| Crystal | System | Method | Remark | Result |
|---|---|---|---|---|
| slab model of the tetragonal ZrO2 (112) surface (P42/nmc, free-standing, 7 cation layers) | 3.6 x 3.6 x 5.2 Å reference cell for hkl, uncovered surfaces | r²SCAN+rVV10 | not checked against measurements; the k-mesh can miss a band edge | ionisation energy (mean of both faces) 6.28 eV; E_vac − E_CBM averaged over both faces 2.63 eV; theoretical energy gap (counting any surface states) 3.66 eV |
| amorphous MgSiO3 | reaction Mg-O + HF → Mg-F + H-O of one molecule with one Mg-O bond, at one 2.03 Å bond picked as typical, with the attacked Mg bonded to 5 O, and the leaving O to 1 Si and 2 Mg at angles of 121° and 124° to the bond, in the product | r²SCAN+rVV10 | a learned potential made the glass; other bonds change too; the molecule falls apart with no barrier; the attacked bond doesn't fully break | Bader atomic charge Q of the attacked magnesium centre 1.70 e; AIM charge on the departing oxygen atom -1.54 e; partial charge (Bader) on the molecule's F -0.83 e; Bader charge on the transferred H atom 0.67 e |
| SiHF(ads) → SiF(ads) + H(ads) on the Rh(111) surface | - | harmonic transition-state theory on RPBE//rev-vdW-DF2 | the saddle is mainly another motion than the bond's breaking | log10(kf/s⁻¹) at 200 °C 12.3; log10(kf/s⁻¹) at 300 °C 12.3; log10(kf/s⁻¹) at 400 °C 12.3; log10 of the backward rate constant in site⁻¹ s⁻¹ at 300 °C and unit coverages 5.2 |
| low-density non-crystalline InGaZnO4 (mass density 5.53 g/cm³) | In atom (neighbours O at 2.06, 2.07, 2.10, 2.16 and 2.21 Å; nearest metal Ga at 2.99 Å; 2.66 Å from the defect) at an O vacancy (charge +1; the missing O was bonded to 2 In, 1 Ga and 1 Zn; nearest metals Zn at 1.7 Å, Ga at 1.9 Å, In at 2.3 Å, In at 2.7 Å and Zn at 3.8 Å) | HSE06 on r²SCAN geometries | not checked against measurements; a learned potential made the glass; this method's Ga and In couplings were 30 to 70% too small in two measured radicals; the isotropic part lacks core polarization; this form is never the stable one in HSE06 | ¹¹⁵In isotropic hyperfine coupling constant -36.8 MHz; principal ¹¹⁵In hyperfine coupling constant of least magnitude -27.8 MHz; principal value of A(¹¹⁵In) with the second-largest magnitude -40.9 MHz; ¹¹⁵In A-tensor principal value (largest by absolute value) -41.8 MHz |
| tetragonal (P42/nmc) Hf0.5Zr0.5O2 | clamped to the polar phase's (001) plane at -2% biaxial strain, in its own lowest orientation, one quasi-random Hf16Zr16O64 cell | r²SCAN+rVV10 | - | effective coordination number (ECN) of Hf 6.5; average bond length of Hf 2.133 Å; effective coordination number (ECN) of Zr 6.6; average bond length of Zr 2.147 Å; effective coordination number (ECN) of O 3.3; average bond length of O 2.140 Å |
| interstitial B at the metastable form of the coincidence interface of Al-terminated θ-CuAl2(001) with N-terminated WC-type TaN(0001) | one solute atom per 1.08 nm², matched at 3:15 surface cells, rotated by 15°, TaN strained by 0.1% and -3.7% | DFT-PBEsol | the same calculation in r2SCAN missed its lab check; an idealized interface, with no sites tried inside the TaN; the clean interface may be only metastable; a lower structure may exist; the fracture surfaces are metastable; the conductor would break within itself first | Rice-Wang ΔW_sep per solute, solute retained on the cleaved TaN surface (< 0 embrittling) -2.46 eV |
| w-ZnO:Mg with Mg at 66.7% of cation sites | (0001) film, εxx = εyy = 0%, single SQS cell (Mg32Zn16O48), single ferroelectric domain | DFT (LDA) | not checked against measurements | elastic tensor component C11 208 GPa; elastic tensor component C12 119 GPa; elastic tensor component C13 108 GPa; elastic tensor component C33 166 GPa; elastic tensor component C44 50 GPa |
| B + Ar system (two neutral atoms in free space) | classical trajectories on the repulsive branch of the lowest potential curve found, Ar impinging on stationary B, laboratory impact energy | scalar-relativistic r²SCAN | not checked against measurements | nuclear stopping cross-section Sn(E) at E = 470 eV 326 eV Å²; nuclear stopping cross-section Sn(E) at E = 1409 eV 480 eV Å²; nuclear stopping cross-section Sn(E) at E = 4695 eV 619 eV Å²; nuclear stopping cross-section Sn(E) at E = 14086 eV 682 eV Å² |
| w-AlN:Lu with Lu at 16.7% of cation sites | (0001)-oriented film at -2% biaxial strain, single Al40Lu8N48 special quasirandom structure, lowest unconstrained polarization-switching path found for 48 formula units | DFT-PBEsol | not checked against measurements | ferroelectric switching barrier 80.1 meV per formula unit |
| gas-phase reaction Hf(NMe2)3(NEtMe) → Hf(NMe2)3 + NEtMe | - | a collision-limit estimate on ωB97M(2)//PBE0-D3(BJ) | not checked against measurements | maximum possible log10 k∞ at 200 °C, k∞ in s⁻¹ -24.2; maximum possible log10 k∞ at 300 °C, k∞ in s⁻¹ -16.5; maximum possible log10 k∞ at 400 °C, k∞ in s⁻¹ -11.1 |
| bare W(110) | bis(ethylcyclopentadienyl)ruthenium adsorbed on a full inhibitor layer of trimethoxy(propyl)silane (bound by Si(nPr)(OMe)3 → SiC5H13O2* + CH2O* + ½ H2; 2.0 per nm²), less one molecule per cell,, 1.48 nm² cell | transition-state theory on rev-vdW-DF2//r²SCAN+rVV10 | not checked against measurements; the reference layer relaxed to a lower form; with estimated vibrations | Arrhenius E_des for intact molecular desorption at 250 °C 1.78 eV; log10 of the first-order rate constant for molecular desorption in s⁻¹ at 150 °C -2.6; log10 of the first-order rate constant for molecular desorption in s⁻¹ at 250 °C 1.5; log10 of the first-order rate constant for molecular desorption in s⁻¹ at 350 °C 4.3 |
| amorphous Al2O3 with 7.2 OH per nm² | inhibitor layer of aniline (bound by aniline + OH* → C6H6N* + H2O), 1.11 nm² cell | optB88-vdW//r²SCAN+rVV10 | r2SCAN+rVV10 missed its lab check on layers' densities and losses; one patch of a glass that a learned potential made; the full layer is unfavourable at 200 °C and 100 Pa; the slab has a lower form | ΔE per molecule added, θ = 3.6 → 4.5 nm⁻² 0.44 eV; ΔE per molecule added, θ = 4.5 → 5.4 nm⁻² 1.80 eV |
| pristine RuAl(110) | surface Ru atom (bonded to 6 Al and 4 Ru, and to O of the adsorbate; level with the adsorbate-free surface's top heavy atom; one of 2 alike) beside intact adsorbed OH, surface concentration Γ = 1.00 nm⁻² | r²SCAN ΔSCF on r²SCAN+rVV10 geometries | its lab check passed, but had no case like this; its calibration, in a metal, may not carry over | binding energy of the Ru 3d5/2 photoemission line (zero at the Fermi level, calibrated using one measured line) 278.65 eV |
| polar orthorhombic (Pca21) ZrO2 with Be on 9.38% of the cation sites and compensating vacancies on 4.69% of the O sites | fully relaxed, single Zr29Be3O61 SQS | DFT-PBEsol | a more distorted form of the stress-free polar phase is lower | one third of the trace of the static dielectric tensor at fixed strain 23.8; low-frequency dielectric constant along [100], the long axis, at constant strain 22.0; ε22^S (static) 23.6; static k value along the polar c axis at fixed strain 26.0 |
| gaseous GeFCl2 | name: dichlorofluorogermyl radical | ωB97X-D3(BJ) | - | harmonic vibrational wavenumber (mode 1 of 6, in increasing order) 132 cm-1; harmonic vibrational wavenumber (mode 2 of 6, in increasing order) 186 cm-1; harmonic vibrational wavenumber (mode 3 of 6, in increasing order) 204 cm-1; harmonic vibrational wavenumber (mode 4 of 6, in increasing order) 417 cm-1; harmonic vibrational wavenumber (mode 5 of 6, in increasing order) 450 cm-1; harmonic vibrational wavenumber (mode 6 of 6, in increasing order) 706 cm-1 |
| amorphous SiO2 with 4.1 OH/nm² | reaction O-H* + InMe3 → O-InMe2* + CH4 (InMe3 = trimethylindium), 1.45 nm² supercell, gas pressure 10 Pa | transition-state theory on HSE06-D3(BJ)//r²SCAN+rVV10 | not checked against measurements; one patch of a glass that a learned potential made; the slab has a lower form | Arrhenius-form activation energy for release of the gaseous product from the surface at 250 °C 0.07 eV; log10[k_des(product) (s⁻¹)] at 250 °C 12.5 |